We ran harmonic transition-state theory on r2SCAN+rVV10//rev-vdW-DF2 on Cl loss from WCl6* to form WCl5* and Cl* on the Si-terminated (112) facet of tetragonal-phase WSi2 already carrying 14.5 Si adatoms per nm² (1.24 nm² of surface per periodic cell) (remark: the same calculation in rev-vdW-DF2 missed its lab check on clean surfaces' barriers; the layer rearranges into a lower form than its reference; the search may have missed a lower arrangement of the layer) and found that its log₁₀ of the surface reaction probability per collision from the gas phase at 300 °C is 0.0.
When the etch step (*Ge)GeHCl2 + HCl(g) → *GeH + GeHCl3(g) (HCl breaking the last Ge-Ge back bond) on H-terminated Ge(111) (one H per surface Ge atom) (computational cell spanning 1.25 nm² in the surface plane) is calculated with rev-vdW-DF2//r2SCAN+rVV10 (remark: not checked against measurements), the adsorption energy E_ads before reaction (negative = exothermic) is -0.24 eV, the E(separated products) − E(separated reactants) is 0.21 eV, the energy of reaction from infinitely separated reactants to surface-bound products prior to desorption is -0.08 eV and the energy required to desorb the volatile reaction product is 0.29 eV.
When the reaction 5 MoCl4(g) + 32 SiHCl3(g) → Mo5Si3(s) + 29 SiCl4(g) + 16 H2(g) is calculated with ωB97M(2) with measured sublimation enthalpies and rev-vdW-DF2's formation energy of the solid (remark: the same calculation in ωB97M-V missed its lab check), the heat of reaction at 298 K (ΔH) is -19.92 eV.
We ran harmonic transition-state theory on RPBE//rev-vdW-DF2 on the dissociation step Ni(PF3)4(ad) → Ni(PF3)3(ad) + PF3(ad) on Al/Ni-terminated NiAl(110) precovered with 21.9 × 10¹⁴ Ni atoms/cm² (1.64 nm² of surface per periodic cell) (remark: the program warned about an electronic state; only an estimate, as no saddle converged; may be too fast, as any rise to the separated fragments isn't counted; further bonds break past the saddle) and found that its log₁₀ of the surface reaction probability per collision from the gas phase at 300 °C is -21.4.
We ran RPBE//rev-vdW-DF2 on the reaction [RhCl(CO)2]2(g) → 2 Rh(s) + 2 C(s) + 2 CO2(g) + Cl2(g) (remark: this method missed its lab check, putting depositions too far uphill) and found that its Gibbs reaction energy at 200 °C, all gases at 1 bar each is 0.07 eV, its Gibbs reaction energy at 300 °C, all gases at 1 bar each is -0.10 eV and its Gibbs reaction energy at 400 °C, all gases at 1 bar each is -0.27 eV.
When a single Sn adatom at a close-packed step of Cu(100) is calculated with PBEsol, the energy at the lower step edge relative to the terrace is -0.429 eV.
When an ordered monolayer of the alcohol C18H38O (R-OH → RO* + ½ H2, R = octadecyl) on bare RuAl(110) (5.32 molecules per nm², 2 per cell) is calculated with rev-vdW-DF2 (remark: r2SCAN+rVV10's magnetism here may be an artefact), the number of gauche torsions along the tails, N_g is 0 per cell, the average number of bonds anchoring the adsorbate to the surface is 3 per molecule, the mean bonding distance between oxygen in the molecule and aluminum in the surface is 1.97 Å and the mean bonding distance between oxygen in the molecule and ruthenium in the surface is 2.43 Å.
When a C atom (in C2H5; bonded to 3 H and C; one of 2 alike) of reacted AlEt3 (split into C2H5Al (on Pt) and 2 × C2H5 (on Pt)) on bare Pt(111) (coverage 0.94 per nm²) is calculated with r2SCAN ΔSCF on r2SCAN+rVV10 geometries (remark: not checked against measurements; other products may be lower), the core-level C 1s binding-energy shift (relative to C bonded to 3 H and C in gaseous AlEt3, after adding the adsorbate-free surface's work function) is -0.93 eV, the initial-state part of the C 1s shift (relative to C bonded to 3 H and C in gaseous AlEt3, after adding the adsorbate-free surface's work function) is 1.31 eV and the final-state (screening) part of the C 1s shift (relative to C bonded to 3 H and C in gaseous AlEt3, after adding the adsorbate-free surface's work function) is -2.24 eV.
We ran HSE06-D3(BJ)//r2SCAN+rVV10 on the etch step (*Si)2(*SiH)SiH + H(g) → (*Si)2SiH2 + *SiH• (H• breaking the Si-Si dimer bond; biaxially strained by +2%) on Si(100)-(2×1), with one H on each dimer atom (1.23 nm² cell) (remark: its k-points omit Γ, so the gap may be too wide) and found that its computed E_gap (thin slab, incl. surface states, before reaction) is 2.08 eV, its HOMO level of the slab before the etch step (E_vac = 0) is -5.67 eV, its energy of the lowest unoccupied state of the initial slab, referenced to vacuum is -3.59 eV and its computed gap between the highest occupied and lowest unoccupied levels of the thin slab with adsorbed products, including surface states is 1.70 eV.
When bulk GaSb (F-43m) in which Ge substitutes for 6.25% of the Sb (N_Ge = 1.1×10²¹ cm⁻³) (periodic impurity array (q = 0), undoped r2SCAN+rVV10 latt. params., w/o SOC) is calculated with HSE06 on r2SCAN geometries (remark: not checked against measurements), the Fermi velocity relative to that of the undoped band, corrected for supercell zone folding is 1.01, the spectral weight retained by the unfolded band at E_F is 98 %, the Ge contribution to the band at the Fermi level is 4.5 % and the contribution of the replaced host atom to the band at the Fermi surface before doping is 4.8 %.
When an In atom (bonded to 6 O at 2.10 to 2.30 Å) in a-In-Zn-O (cation ratio In:Zn = 1:3) (defect-free, melt-quenched sample 5) is calculated with r²SCAN (remark: such values missed their lab check, which had only other elements; a learned potential made the glass), the ¹¹⁵In C_Q is 152 MHz and the asymmetry η_Q of the quadrupole coupling tensor is 0.81.
When the reaction Cu(py)* + Cl* → Cu vacancy + CuCl(py)(g) (py = pyridine) at a top Cu atom (originally bonded to 3 Cl) on CuCl(110) (simulation cell with a 1.60 nm² cross-section parallel to the surface) is calculated with rev-vdW-DF2//r2SCAN+rVV10 (remark: not checked against measurements; the whole slab distorted, so it may not be the real surface), the desorption energy of the volatile etch product is 1.48 eV.
When a Ga atom (bonded to 4 O; 3.31 Å from the defect) at an O vacancy with one H 3.0 Å away (charge -1; as H on metal; the missing O was bonded to 3 Ga; the metals nearest to the vacant site are Ga at 1.0 Å, Ga at 1.8 Å, Ga at 2.5 Å, Ga at 3.0 Å and Ga at 3.2 Å) in amorphous Ga2O3 is calculated with HSE06 on r2SCAN geometries (remark: such values missed their lab check; a learned potential made the glass; metals trap two of the electrons; includes a lasting rearrangement of the glass), the ⁷¹Ga C_Q is 12.2 MHz.
We ran DD-PBE0 on HSE06 geometries on Ca on Al's site next to Ge on Al's site in alpha-Al2O3 [R-3c] (charge +1, spin 1/2, about C1 symmetry, nucleus: Ge with 6 O at 1.88 to 1.92 Å, part of the defect, 5.3 Å from the atom with the most spin) and found that its germanium-73 quadrupole coupling constant (QCC) is -4.47 MHz and its spin-up minus spin-down electron count in the atom's Voronoi cell is 0.000 electrons.
When an O atom (bonded to C and Si; one of 3 alike) of intact adsorbed (3-aminopropyl)triethoxysilane on Ru(0001), with a full layer of H in fcc hollows (coverage 0.63 per nm²) is calculated with r2SCAN ΔSCF on r2SCAN+rVV10 geometries (remark: not checked against measurements; at best metastable, as a reacted form is lower; the hole is probably overscreened in this small cell), the core-level O 1s binding-energy shift (relative to O bonded to C and Si in gaseous APTES, after adding the adsorbate-free surface's work function) is 0.34 eV and the final-state (screening) part of the O 1s shift (relative to O bonded to C and Si in gaseous APTES, after adding the adsorbate-free surface's work function) is -0.74 eV.
We ran ωB97M-V/SMD//B3LYP-D4 with no outer waters on the aqueous conversion of [Co(C3H4N2)3(H2O)3]²⁺ (octahedral, quartet, ligand bound by 3 ring N, protonated at ring N ×3) to [Co(C3H4N2)3(H2O)3]²⁺ (octahedral, doublet, ligand bound by 3 ring N, protonated at ring N ×3) (ligand, in any protonation state: imidazole) (remark: not checked against measurements) and found that its change in standard Gibbs free energy at 25 °C is 34.3 kJ mol⁻¹.
When substitutional Ga on the Al site at the Sb-core 30° Shockley partial in AlSb [F-43m] (Burgers vector 1/6⟨112⟩, line along ⟨110⟩, glide plane (111), core structure: glide set, with its core atoms paired along the line, one defect per 17.5 Å of line) is calculated with r²SCAN (remark: this method missed its lab check in Si), the E_b to the dislocation (q = 0, E_b > 0 attractive) is 0.03 eV.
When an O atom (bonded to 1 In and 2 Ga at 1.85 to 2.07 Å) in a-In-Ga-O (cation ratio In:Ga = 1:5) (defect-free, melt-quenched sample 6) is calculated with r²SCAN (remark: such values missed their lab check; a learned potential made the glass), the NQCC C_Q for ¹⁷O is 5.94 MHz and the asymmetry η_Q of the quadrupole coupling tensor is 0.39.
When an O atom (bonded to 3 Al at 1.75 to 1.82 Å; 2.6 Å from the defect's centre; 3.3 Å into the amorphous Al2O3 from the interface at the N face (000-1) of GaN) at interstitial H (charge -1; 3.2 Å into the amorphous Al2O3 from the interface at the N face (000-1) of GaN) in a stack of GaN(0001)–Al2O3 interface structure is calculated with r2SCAN ΔSCF on HSE06 geometries (remark: atoms' shifts narrowly missed their lab check; one small model of the interface; the glass has partly ordered; includes a wider rearrangement of the stack), the defect-induced shift in the O 1s binding energy of the same atom is -0.63 eV.
When a single Mg adatom on bare TiN(100) is calculated with rev-vdW-DF2 (remark: the same calculation in r2SCAN+rVV10 missed its lab check on barriers; the search for paths was incomplete; the program warned about an electronic state), the adatom migration barrier for hopping in the most favorable direction is 0.199 eV.
When the first transition state in the aqueous cleavage of the Hf-N bond of HfF3-NH2 (a cluster model of the oxidised surface of a nitride of Hf) by HF2⁻ (3 further explicit waters, etchant at 1 mol/L, a path on which the metal first binds the new group; at this point: Hf-F forms and H transfer) is calculated with ωB97M-V/SMD//B3LYP-D4, the Hf-N Wiberg bond order (bond to the leaving group) is 0.35, the central Hf atomic charge (IAO) is 1.82 e, the q_IAO(leaving N) is -0.80 e and the Wiberg bond order of the Hf–F bond being formed is 0.11.
When the reaction SiH3Cl* → SiH2Cl* + H* on Si-terminated C54-TiSi2(111) precovered with 3.9 (Cp) per nm² (1.82 nm² of surface per periodic cell) is calculated with harmonic transition-state theory on rev-vdW-DF2 (remark: this method missed its lab check on clean surfaces' barriers; the layer has a lower arrangement that the search missed; the barrier may be too high, as the path starts above the reactants' lowest state; the path may rise further; only an estimate, as no saddle converged), the log10 k_fwd (s⁻¹) at 200 °C is -0.1, the log10 k_fwd (s⁻¹) at 300 °C is 1.8, the log10 k_fwd (s⁻¹) at 400 °C is 3.2 and the log10(reaction probability per collision from the gas) at 300 °C, site blocking by the layer ignored is -10.5.
When AlMe2(OiPr) adsorbed on bare β-Si3N4(0001) (coverage 0.67 × 10¹⁴ cm⁻², molecular state) is calculated with r2SCAN+rVV10 (remark: the surface is metastable, as it has a lower form; at best metastable, as a reacted form is lower in r2SCAN+rVV10), the net Bader charge of the adsorbate is 0.07 e and the adsorption-induced vacuum level shift is -1.28 eV.
We ran rev-vdW-DF2 on an adlayer of IrCp on Ir(100) (1.86 nm² of surface per periodic cell) (remark: not checked against measurements) and found that its average formation energy per adsorbate with respect to solid Ir, CH4 gas and H2 gas, 3.8 adsorbates/nm² is 4.56 eV, its average formation energy per adsorbate with respect to solid Ir, CH4 gas and H2 gas, 4.3 adsorbates/nm² is 4.83 eV and its average formation energy per adsorbate with respect to solid Ir, CH4 gas and H2 gas, 4.8 adsorbates/nm² is 5.07 eV.
When MgZnO2 (Pmc2₁) with 1.56% H on the O site, 6.6×10²⁰ H atoms/cm³ (ordered alloy, periodic array of neutral dopants, site beside 2 Mg and 2 Zn, at the undoped r2SCAN lattice, site symmetry m, no spin-orbit coupling) is calculated with TASK on r2SCAN geometries (remark: not checked against measurements; another form is close in energy, and other methods may prefer it; the Fermi level is uncertain), the E_F − E_C is 0.548 eV.
When the reaction SiHCl3(g) → SiHCl2* + Cl* (dissociative adsorption; SiHCl2 goes to the Ge atom and Cl to the Sn atom) at neighbouring atoms of two dimers in one row (bare Ge and bare Sn) on H-terminated Ge(001)-(2×1) except at the reaction site (cell cross-section 2.56 nm² parallel to the surface) is calculated with transition-state theory on HSE06-D3(BJ)//r2SCAN+rVV10 with a ωB97M-V cluster correction (remark: r2SCAN+rVV10 missed its lab check on barriers), the log10 of the gas-surface reaction rate in s⁻¹ per free site at a reactant gas pressure of 1 Torr and 300 °C is 1.4, the log10 of the gas-surface reaction rate in s⁻¹ per free site at a reactant gas pressure of 1 Torr and 400 °C is 1.3, the log10 of the gas-surface reaction rate in s⁻¹ per free site at a reactant gas pressure of 1 Torr and 500 °C is 1.3, the log10(k/s⁻¹) from the adsorbed state at 300 °C is 7.3, the log10(k/s⁻¹) from the adsorbed state at 400 °C is 7.9 and the log10(k/s⁻¹) from the adsorbed state at 500 °C is 8.4.
We ran ωB97M-V/SMD//B3LYP-D4 on the hydrolysis of the Ge-Ge bond in Ge(GeH3)(OH)2-GeH3 (a cluster model of germanium) in aqueous solution (no additional explicit waters, 1 M etchant, direct pathway without adduct formation) (remark: this method missed its lab check; the change with temperature is unreliable; ωB97M-V's barriers for Ge and SiGe are far above those from measured etch rates) and found that its activation free energy at 80 °C (largest rise from the reactants or any earlier minimum) is 168.2 kJ mol⁻¹, its log10 of the per-bond transition state theory rate in s⁻¹ at 80 °C in pure H2O is -12.0, its activation free energy at 160 °C (largest rise from the reactants or any earlier minimum) is 175.4 kJ mol⁻¹ and its log10 of the per-bond transition state theory rate in s⁻¹ at 160 °C in pure H2O is -8.2.
We ran LAK with a full core hole on r2SCAN geometries on an O atom (of a hydroxyl; neighbours Ga at 1.87 Å (which has 4 O), In at 2.17 Å (6 O); H at 0.983 Å; 0.98 Å from the defect) at interstitial H (charge +1; as a hydroxyl; nearest metals Ga at 2.3 Å, In at 2.6 Å, In at 2.8 Å, Ga at 3.1 Å and In at 3.2 Å) in a-In–Ga–Zn–O with cation ratio In:Ga:Zn = 2:1:1 (smeared by 1 eV, energy axis anchored to the peak position measured for ZnO) (remark: such values missed their lab check; a learned potential made the glass; includes a lasting rearrangement of the glass) and found that its oxygen K-edge XAS onset (0.25 Mb cross-section threshold) is 534.01 eV, its intensity-weighted mean energy of the O K-edge absorption (528–548 eV) is 539.41 eV, its O K-edge XAS peak position (1st of 2 peaks) is 537.1 eV and its energy of the 2nd of 2 maxima in the oxygen K-edge X-ray absorption spectrum is 539.2 eV.
When a single iron adatom at an A-type step, with its square microfacet, on Co(0001) is calculated with transition-state theory on RPBE (remark: the same calculation in r2SCAN+rVV10 missed its lab check on barriers; only a scale, as the barrier is under 3 kT), the single-path rate of terrace migration by hopping at 250 °C is 1.9e+11 s⁻¹ and the single-path rate of terrace migration by hopping at 400 °C is 3.3e+11 s⁻¹.
When the (Na_i–C_Si) defect complex in low quartz (SiO2) (minimum-energy configuration at every charge state) is calculated with r²SCAN (remark: the pair may not be bound; not checked against measurements), the relaxation volume at charge +2, Fermi level at the top of the valence band is -0.3 Å³ and the relaxation volume (charge state +2, electron reservoir at the CBM) is 29.5 Å³.
When a capacitor stack at 0 V (film: wurtzite Al0.75Y0.25N (0001), both electrodes: B-terminated ZrB2 (0001)) (ZrB2 of AlB2 structure type constrained to the film's in-plane cell, ordered alloy 8 cationic layers thick with minority cations along zigzag chains, one domain, sharp interfaces) is calculated with PBEsol on r2SCAN+rVV10 geometries (remark: not checked against measurements; the electrode is strained by up to 5.6%), the out-of-plane electric field in the film (negative when opposite to the polarization) is 5.3 MV/cm.
We ran DD-PBE0 on HSE06 geometries on the point defect Pt_Si in 4H-SiC (4H polytype, charge +1, spin 1/2, on the hexagonal site of Si, about Cs symmetry, nucleus: Si with 4 C at 1.87 to 1.88 Å, 3.14 Å from the atom with the most spin, mean of 2 alike) (remark: the isotropic part lacks core polarization) and found that its Fermi-contact hyperfine coupling a for silicon-29 is -15.2 MHz and its axial component b of the ²⁹Si hyperfine tensor (A∥ = a + 2b) is -1.52 MHz.